We ran HSE06 on r²SCAN+rVV10 geometries on 4-layer GaS with AbbA BccB CaaC AccA stacking (bottom-up stacking notation, uppercase anions) (remark: not checked against measurements) and found that its theoretical E_gap is 2.55 eV.

When RhF6 adsorbed on Al-precovered Rh(111) with 11.9 Al atoms per nm² (periodic surface cell of 1.01 square nanometres) is calculated with r²SCAN+rVV10//rev-vdW-DF2 (remark: the same calculation in rev-vdW-DF2 missed its lab check on clean surfaces; it may split as it lands; the energy of spin polarization is rev-vdW-DF2's; the search may have missed a lower arrangement of the layer; the slab's lower magnetic state isn't used), the ΔE_ads relative to the clean surface (positive = weaker adsorption) is -4.69 eV.

When aqueous-phase ring-opening Si–O cleavage by H3PO4 at the SiF2-O linkage of SiF2O(SiH2O) (a cluster model of strained SiO2) (3 extra explicit H2O, [etchant] = 1 M, associative pathway) is calculated with ωB97M-V/SMD//B3LYP-D4 (remark: this method missed its lab check), the gas-phase electronic energy term in the Gibbs free energy barrier ΔG‡ at 25 °C is 85.8 kJ mol⁻¹, the continuum solvation contribution to the Gibbs energy of activation at 25 °C is -46.2 kJ mol⁻¹, the ΔZPE‡ at 25 °C is 0.7 kJ mol⁻¹, the ΔH‡_thermal (25 °C, excl. ZPE) is -1.0 kJ mol⁻¹ and the entropic component of the activation free energy (−TΔS, 25 °C) is 2.9 kJ mol⁻¹.

We ran LAK on interstitial fluorine in an amorphous HfO2–amorphous SiO2 dielectric stack between TiN(001) electrodes, O-rich by 1.7 atoms per nm² (11.1 Å from the electrode's outer plane at interface 1 (with the amorphous HfO2) and 1.1 Å from the boundary between the oxides, in the amorphous HfO2, 8.6×10¹³ per cm²) (remark: one site in one model; includes a wider rearrangement of the stack; only one void was searched; not checked against measurements) and found that its defect formation energy for electrons exchanged with the electrode Fermi level, with respect to F2 molecules is -4.44 eV.

When the wet-etch step in which aqueous NH2OH, reacting through its O, breaks the Mo-O bond of MoO2(OH)-OMoO2OH (cluster model for MoO3) (3 additional explicit waters, etchant concentration 1 mol/L, via initial coordination of the entering group to the metal) is calculated with ωB97M-V/C-PCM//B3LYP-D4 (remark: this method missed its lab check; includes the metal's uptake of water; the metal may hold too few waters; forms with a further bridge, which can be much lower, were left out), the complexation free energy at 25 °C (reactant complex minus separated reactants) is -52.6 kJ mol⁻¹, the free energy of TS1 (Mo–O formation with H transfer) relative to the isolated reactants at 25 °C is -11.2 kJ mol⁻¹, the ΔG(INT) relative to isolated reactants (bond unbroken, new metal-bound group other than H₂O, T = 25 °C) is -52.9 kJ mol⁻¹, the Gibbs energy at 25 °C of the second transition state, where the molybdenum–oxygen bond breaks, referenced to infinitely separated reactants is -11.4 kJ mol⁻¹ and the ΔG of the product complex vs. separated reactants (25 °C) is -28.4 kJ mol⁻¹.

When gaseous NiCl2(SMe2) (name: dichloro(dimethyl sulfide)nickel) is calculated with G0W0@ωB97X-D3(BJ)//ωB97X-D3(BJ) (remark: not checked against measurements), the E_B of occupied level 1 (numbered from the HOMO, degenerate levels grouped) is 9.7 eV, the E_B of occupied level 2 (numbered from the HOMO, degenerate levels grouped) is 10.1 eV, the E_B of occupied level 3 (numbered from the HOMO, degenerate levels grouped) is 10.5 eV, the E_B of occupied level 4 (numbered from the HOMO, degenerate levels grouped) is 10.8 eV, the E_B of occupied level 5 (numbered from the HOMO, degenerate levels grouped) is 10.8 eV and the E_B of occupied level 6 (numbered from the HOMO, degenerate levels grouped) is 11.1 eV.

We ran PBEsol on the band of the C-C stretch of CH bonded to two C and Hf (the lower in wavenumber of 2 such; one mode per cell) at the reacting site after the step N-H* + HfCp(NMe2)3 → N-Hf(C5H5)(NMe2)2* + HNMe2 on (0001) face of beta-Si3N4 carrying 6.0 NH2 sites and 6.0 NH sites per nm² (slab model with a cell area of 1.5 nm²) (remark: the product may have lower forms) and found that its average length of the bonds undergoing the stretching vibration is 1.417 Å.

When the band of the Ge-H stretch of GeH bonded to three Ge (2 modes per cell) beside the reacting site before the step H2S(g) → SH* + H* (at two bonded surface atoms (bare Ge and bare Ge)) on otherwise H-covered Ge(110) (1.4 nm² cell) is calculated with PBEsol (remark: not checked against measurements), the IR band intensity per simulation cell (electric field along the surface normal) is 29 km/mol.

We ran r²SCAN+rVV10 on Sn(NMe2)4 adsorbed on bare TiN(111), ending in Ti (coverage 1.08 per nm², reacted: split into SnC6H16N3 (on Ti), C2H6N (on Ti) and 2 × H (on Ti), 1 Sn-N and 2 C-H bonds opened) (remark: the slab's magnetism is unchecked; the slab's magnetism is probably much exaggerated) and found that its dispersion component of the adsorption energy from the nonlocal correlation functional is -1.32 eV.

When an O vacancy with added N near the interface of amorphous Al2O3 on ZnO(11-20) (0.5 Å into the ZnO from interface 1) is calculated with HSE06 (remark: one site in one model; not checked against measurements), the final-minus-initial energy of the passivation reaction, exchanging atoms with molecular N2, at E_F = E_v + E_g/2 of ZnO is 1.99 eV and the passivation energy ΔE_pass with NH3 as precursor and 3/2 H2 as by-product (negative = exothermic), E_F at midgap of ZnO is 3.10 eV.

We ran rev-vdW-DF2 on the band of the bend of SiH bonded to three Si (6 modes per cell) at the reacting site before the step N-H* + HfCl4 → N-HfCl3* + HCl on Si(100)-(2×1), with one NH2 and one H on each dimer, and every NH2 on the same side of the row (1.2 nm² cell) (remark: not checked against measurements) and found that its IR band intensity per simulation cell (electric field along the surface normal) is 1.3 km/mol.

We ran DD-PBE0 on HSE06 geometries on Sc on Hf's site next to Zr on Hf's site in monoclinic HfO2 in P21/c (charge 0, spin 1/2, about C1 symmetry, nucleus: Sc with 7 O at 2.06 to 2.33 Å, part of the defect, 2.19 Å from the atom with the most spin) and found that its local spin population from Voronoi analysis is -0.009 electrons.

When a complex of a nitrogen-on-oxygen substitution and a germanium-on-yttrium substitution in cubic Y2O3 (charge -1, spin 1/2, on the Y site with 6 O at a mean 2.28 Å, about C1 symmetry, nucleus: O with 3 Y at 2.13 to 2.22 Å, 2.98 Å from the atom with the most spin) is calculated with HSE06 (remark: this charge is never the stable one), the local p-channel spin population (PAW-sphere projection) is 0.037 electrons.

When the homogeneous gas-phase protolytic reaction between Mo(CH2CHCH2)4 and CH3OH producing Mo(CH2CHCH2)3(CH3O) and CH3CHCH2 is calculated with ωB97M-V//ωB97X-D3(BJ) (remark: this method missed its lab check on activation energies), the Δ‡H at 298 K (singlet PES, referenced to separated reactants) is 70.4 kJ mol⁻¹.

When an O atom (bonded to 1 Ga and 3 Zn; 2.02 Å from the defect) at an O vacancy (charge +2; the missing O was bonded to 2 In and 2 Zn; nearest metals Zn at 1.8 Å, Zn at 2.0 Å, In at 2.4 Å, In at 2.4 Å and Ga at 3.1 Å) in amorphous In-Ga-Zn oxide (In:Ga:Zn = 5:1:3) is calculated with LAK on r²SCAN geometries (remark: such values missed their lab check; a learned potential made the glass; includes a lasting rearrangement of the glass), the ¹⁷O quadrupolar coupling constant C_Q is -2.53 MHz.

We ran RPBE//rev-vdW-DF2 on Al(CH3CH(CH2)CH3)(Cp)* → Al(CH3CH(CH2)CH3)* + (Cp)* at the Al-terminated Ni2Al3(10-11) surface (remark: no saddle, as the path falls straight to the products) and found that its maximum energy along the proposed reaction path, relative to the adsorbed reactant is 0.07 eV.

When a single H atom bound to the Si-terminated tetragonal WSi2(112) slab already carrying 18.5 W adatoms per nm² (periodic surface cell of 1.24 square nanometres) is calculated with r²SCAN+rVV10//rev-vdW-DF2 (remark: the same calculation in rev-vdW-DF2 missed its lab check on clean surfaces; the layer is metastable), the formation energy relative to H2(g) is -1.12 eV and the ΔE_ads relative to the clean surface (positive = weaker adsorption) is -0.44 eV.

When (Si, Sn) co-doped monoclinic HfO2 (P21/c) with 3.12% Si and 3.12% Sn on the cation sites (σ = 0, single SQS configuration, Hf30SiSnO64) is calculated with PBEsol (remark: not checked against measurements), the theoretical E_gap (counting any defect levels) is 3.62 eV.

When interstitial Zr in amorphous Pd80Si20 (inserted into the largest voids, then relaxed, average over sites) is calculated with PBEsol on r²SCAN geometries (remark: the same calculation in r2SCAN missed its lab check; a learned potential made the glass; other atoms move most in some hops; single hops understate the barrier to diffusion), the lowest single-hop migration barrier is 0.95 eV.

We ran r²SCAN on the gallium interstitial in RhSi in Pnma (remark: not checked against measurements; it pushes an atom of Si off its site) and found that its E_sol(Ga) vs. bulk Ga is 2.31 eV.

We ran r²SCAN on interstitial H near the nitrided SiO2/4H-SiC(11-20) interface (2.3 Å into the amorphous SiO2 from interface 1, bonded to 1 N at charge +1, bonded to 1 Si at charge -1, Fermi level at the VBM of 4H-SiC, against H2 molecules) (remark: one site in one model; its depth differs with its charge; not checked against measurements) and found that its formation energy of the +1 charge state is -0.93 eV and its formation energy of the -1 charge state is 3.57 eV.

When SiH3 on the Si-terminated (10-12) surface of TaSi2 precovered with 7.9 Br/nm² (periodic surface cell of 1.53 square nanometres) is calculated with r²SCAN+rVV10//rev-vdW-DF2 (remark: the same calculation in rev-vdW-DF2 missed its lab check on clean surfaces; the surface itself rearranges; an adsorbed state may be short-lived; the layer has a lower arrangement that the search missed; may include a further rebuilding of the surface), the reaction energy of formation from gaseous SiH4 and gaseous H2 is 0.65 eV and the ΔE_ads relative to the clean surface (positive = weaker adsorption) is 1.62 eV.

When GaN (hexagonal, P63mc) with 2.78% Sn occupancy on the N site (1.2×10²¹ cm⁻³) (non-SOC calculation, ordered array of neutral impurities, host at its undoped r2SCAN lattice constants) is calculated with LAK on r²SCAN geometries (remark: not checked against measurements), the theoretical average energy above E_V of the second-lowest minority-spin defect band in the gap is 1.82 eV, the theoretical bottom of the second-lowest minority-spin impurity band in the forbidden gap, referenced to the valence band top is 1.55 eV, the theoretical upper edge of the second-lowest minority-spin in-gap impurity band relative to the VBM is 2.37 eV, the occupation of the second-lowest minority-spin in-gap impurity band is 86 %, the localization on Sn of the next-to-lowest minority-spin impurity band in the gap is 37 % and the site-projected weight on the neighbors of Sn (second in-gap impurity band from the bottom, minority spin) is 27 %.

We ran r²SCAN with HSE06 band edges + a polaron self-interaction correction on Zr on C's site in Si2CN4 in Aea2 and found that its ZPL energy for electron capture by the +1 charge state is 3.70 eV, its relaxation energy E_rel (electron capture, initial charge +1) is 0.67 eV, its mean energy of the phonons coupled to electron capture by a center of charge +1 is 92 meV, its HR factor S, lower limit (e⁻ capture, charge state +1) is 7.3, its classical nonradiative multiphonon (NMP) barrier for electron capture in charge state +1 is 3.40 eV and its PL FWHM (300 K, electron capture, initial charge +1) is 0.60 eV.